Calculated properties

Calculations on the (110) face of Cs5AgBr4 in I4/mmm, No. 139 (thickness t = 10.8 Å) with DFT (r2SCAN) yield an average nearest-neighbor distance ⟨d_NN⟩ of 3.640 Å, a film thickness t from the outermost nuclear positions of 7.602 Å and a shortest interatomic contact of 3.623 Å.